First-principles data

1. wurtzite ZnO (space group P63mc), As on Zn's site, with the pure elements as reservoirs: rev-vdW-DF2 with HSE06 band edges (remark: an unsure finite-size correction; not checked against measurements) formation energy with Fermi level in mid gap 1.14 eV, most stable charge with Fermi level in mid gap 3 e
2. amorphous In-Ga-Zn oxide (In:Ga:Zn = 1:1:4), O atom (bonded to 1 Ga and 3 Zn; 3.41 Å from the defect) at an O vacancy holding two H (charge +2; as one H on metal and a hydroxyl; the missing O was bonded to 1 Ga and 2 Zn; nearest metals Ga at 1.8 Å, Zn at 1.9 Å, Zn at 2.9 Å, Ga at 3.3 Å and Zn at 3.4 Å): r²SCAN (remark: such values missed their lab check; a learned potential made the glass) quadrupole coupling C_Q of ¹⁷O 3.52 MHz, field-gradient asymmetry η 0.87
3. Ru(0001) (clean surface), W atom (bonded to 6 F, and to Ru of the surface) of intact adsorbed WF6, coverage 0.99 per nm²: r2SCAN on r2SCAN+rVV10 geometries Bader charge of W (ground state) 2.71 e, Bader charge of W (with the core hole, counting its charge) 2.33 e, adsorbate's gain of Bader electrons with the core hole (which overstates the charge transfer) 1.16
4. silicon-I, Mg interstitial defect, charge +2, no free-carrier scattering, 1e20 defects/cm³: PBEsol (partly with r2SCAN force constants) + T-matrix and Boltzmann transport (remark: the same calculation in r2SCAN missed its lab check on dopants that give free carriers) reduction of the lattice thermal conductivity at 300 K 27 %, added thermal resistivity at 300 K 2.8 m K/kW
5. oxidative attack of aqueous HO2⁻ on the Ge–Si bond of the Ge(OH)2F–SiH3 cluster model of SiGe, 3 further explicit waters, etchant at 1 mol/L, multistep oxidation: LC-ωPBE-D3(BJ)/SMD//B3LYP-D4 (remark: this method missed its lab check) Gibbs energy of the fourth transition state relative to the separated reactants (Si-O forms and 2 H transfers, 25 °C) 6.8 kJ/mol, Gibbs energy of the fourth intermediate relative to the separated reactants (with the bond broken and nothing in its place, 25 °C) -21.7 kJ/mol, Gibbs energy of the fifth transition state relative to the separated reactants (Si-O breaks and H transfer, 25 °C) -21.2 kJ/mol, Gibbs energy of the fifth intermediate relative to the separated reactants (with the bond broken and nothing in its place, 25 °C) -66.4 kJ/mol, Gibbs energy of the sixth transition state relative to the separated reactants (Ge-O forms, O-O breaks and H transfer, 25 °C) 31.7 kJ/mol, Gibbs energy of the product complex relative to the separated reactants (25 °C) -481.9 kJ/mol
6. wurtzite GaN with Be on 6.25% of the cation sites and compensating vacancies on 2.08% of the N sites, stress-free, one quasi-random Ga45Be3N47 cell, uniform polarization reversal through the layered hexagonal structure: r2SCAN+rVV10 (remark: this method missed its lab check; real films switch at far lower fields) intrinsic coercive field from the path's steepest slope (forward) 41.3 MV/cm, intrinsic coercive field from the path's steepest slope (backward) 40.2 MV/cm
7. gaseous HfMeCl2⁻, singlet, anion of: dichloro(methyl)hafnium: ωB97X-D3(BJ) Hf-C distance 2.228 Å, Hf-Cl distance (center to ligand) 2.403 Å, smallest C-Hf-Cl angle 108 degrees, largest C-Hf-Cl angle 117 degrees, Cl-Hf-Cl angle 135 degrees
8. wurtzite GaN doped with 8.33% Lu on the cation sites, stress-free, one quasi-random Ga44Lu4N48 cell: GGA-PBEsol (remark: not checked against measurements) static permittivity perpendicular to c (at fixed strain) 10.40, static permittivity along c (at fixed strain) 11.76
9. wurtzite GaN with Gd on 8.33% of the cation sites, (0001) film at -3% biaxial strain, one quasi-random Ga44Gd4N48 cell: r2SCAN+rVV10 effective coordination number of Ga 4.0, mean bond length of Ga 1.927 Å, effective coordination number of Gd 4.0, mean bond length of Gd 2.199 Å, effective coordination number of N 3.8, mean bond length of N 1.934 Å
10. electron-impact fragmentation of SiFClI gas into the cation SiFI⁺ and the atomic anion Cl⁻: CCSD(T)//ωB97X-D3(BJ) (remark: not checked against measurements) thermochemical threshold energy at 0 K 8.70 eV
11. N + Ar system (two neutral atoms in free space), lowest electronic state found, classical scattering by the repulsive part of the potential, by centre-of-mass energy: scalar-relativistic ωB97M-V (remark: not checked against measurements) momentum-transfer cross section (at 100 eV) 2.06 Å², momentum-transfer cross section (at 300 eV) 1.18 Å², momentum-transfer cross section (at 1000 eV) 0.484 Å², momentum-transfer cross section (at 3000 eV) 0.189 Å²
12. the asymmetric 22.6° grain boundary (13 -11 3)/(7 13 -9) (Σ13) in fluorite CoSi2: r²SCAN (remark: not checked against measurements) grain boundary energy 1.11 J/m²
13. amorphous In2O3, O atom (bonded to 3 In; 3.21 Å from the defect) at an O vacancy (charge +2; the missing O was bonded to 4 In; nearest metals In at 2.1 Å, In at 2.2 Å, In at 2.9 Å, In at 3.0 Å and In at 3.9 Å): LAK on r2SCAN geometries (remark: such values missed their lab check; a learned potential made the glass) quadrupole coupling C_Q of ¹⁷O 5.11 MHz
14. wurtzite Al0.67Sc0.33N doped with 8.33% Y on the cation sites, (0001) film at 0% biaxial strain, one quasi-random Al28Sc16Y4N48 cell: DFT-LDA (remark: not checked against measurements) static permittivity perpendicular to c (at fixed strain) 10.47, static permittivity along c (at fixed strain) 14.87
15. bare (110) face of RuAl, surface Ru atom (bonded to 6 Al and 4 Ru, and to 2 O of the adsorbate; 0.1 Å above the adsorbate-free surface's top heavy atom) beside reacted O3 (split into 3 × O (on Al and Ru)), coverage 1.00 per nm²: PBEsol ΔSCF on r2SCAN+rVV10 geometries (remark: its lab check passed, but had no case like this; its calibration, in a metal, may not carry over; other products may be lower) core-level Ru 3d5/2 binding energy (from the Fermi level, calibrated to one measured line) 279.45 eV
16. gas-phase reaction LaCp3 + H2O → LaCp2(OH) + CpH: transition-state theory on PBE0-D3(BJ) (remark: not checked against measurements; the saddle lies below the separated products; the barrier from the reactants' complex may be much higher) log10 of the rate per molecule in s⁻¹ under 100 Pa of the co-reactant (200 °C) -0.1, log10 of the rate per molecule in s⁻¹ under 100 Pa of the co-reactant (300 °C) 0.5, log10 of the rate per molecule in s⁻¹ under 100 Pa of the co-reactant (400 °C) 0.9
17. decomposition of surface-bound CH3CH2CH2CH2 to surface-bound CH3CH2CH2CH and hydrogen adatom on Mo(110): optB88-vdW//rev-vdW-DF2 (remark: the same calculation in rev-vdW-DF2 missed its lab check) activation barrier from the adsorbed reactant 0.65 eV
18. iridium (space group No. 225), self-supporting film (orientation (111), thickness 1.78 nm), 8 atomic layers, with 7.8 O atoms/nm² adsorbed in an ordered layer on the top face: PBEsol on rescaled r2SCAN geometries density of states at the Fermi level (per atom of the conductor) 1.04 states/(eV atom)
19. CO overlayer on NiAl(110) with both Al and Ni exposed, 0.94 nm² cell: r2SCAN+rVV10//rev-vdW-DF2 (remark: not checked against measurements; a forced packing, past saturation; lies above a mixture of thinner and denser layers in rev-vdW-DF2) mean adsorption energy per adsorbate (negative if bound) (13.8 per nm²) -0.88 eV
20. 6-cation-layer rutile (P42/mnm) TiO2(110) slab in vacuum, 2×1 cell, bare: PBEsol on r2SCAN+rVV10 geometries (remark: not checked against measurements; these methods wrongly put other TiO2 phases below rutile) energy relative to the bulk rutile (P42/mnm) phase 110.0 meV per cation
21. hydroxylated α-Al2O3(0001) slab carrying 15.3 bridging OH groups per square nanometer of surface, surface Al atom (bonded to 6 O, and to Al of the adsorbate; 3.1 Å below the adsorbate-free surface's top heavy atom) beside the adsorbed product of the step O-H* + (O)2AlCl* → (O)3Al* + HCl (earlier: AlCl3 monomer binds at O-H and loses Cl as HCl, then the grafted group loses Cl as HCl to another O-H), coverage 0.73 per nm²: HSE06 ΔSCF on r2SCAN+rVV10 geometries (remark: its lab check passed, but had no case like this; its calibration, in a metal, may not carry over; the product may have lower forms) core-level Al 2p3/2 binding energy (from the vacuum level of the adsorbate-free surface, calibrated to one measured line) 77.52 eV
22. CuAl2 (space group I4/mcm), P trapped at a vacancy of Cu: PBEsol on rescaled r2SCAN geometries (remark: not checked against measurements) log10 of the vacancies per host atom needed to trap half of the P (100 °C) -20.7, log10 of the vacancies per host atom needed to trap half of the P (400 °C) -11.6, log10 of the vacancies per host atom needed to trap half of the P (800 °C) -7.4
23. non-crystalline SiCN hydrogenated to 39 at.% H (cell formula Si36N22C28H54), reaction Si-N + CH3OH → Si-OCH3 + H-N of one molecule with one Si-N bond, mean over 3 typical bonds: r2SCAN on r2SCAN+rVV10 geometries (remark: barely checked against measurements; the glass is a bond-switching model; probably about 0.2 eV too low, to judge by coupled cluster on molecules; at some sites the attacked bond doesn't fully break) transition-state energy (relative to the free gas and the empty glass) 2.21 eV, activation barrier (from the molecule's lowest state beside the bond) 2.44 eV
24. bare W(110) versus amorphous Si3N4 with surface densities of 4.3 nm⁻² NH2 and 4.3 nm⁻² NH, initial uptake of HfCl4 after the inhibitor hexafluoroacetylacetone (enol) (100 Pa; a full layer wherever it stays), precursor at 10 Pa: transition-state theory on r2SCAN+rVV10 (no better than guessing on published processes) (remark: this method missed its lab check on sticking probabilities; first steps on ideal surfaces, not a film's selectivity; one patch of a glass that a learned potential made; the limits are for a further step that takes 1 s or no time; the slab has a lower form; this approach missed its lab check on selectivity; uptake on W(110) is rough) lower limit of log10 of the uptake rate on W(110) over that on Si3N4 (250 °C) 11.0, lower limit of log10 of the uptake rate on W(110) over that on Si3N4 (350 °C) 7.2, upper limit of log10 of the uptake rate on W(110) over that on Si3N4 (250 °C) 13.5, upper limit of log10 of the uptake rate on W(110) over that on Si3N4 (350 °C) 12.2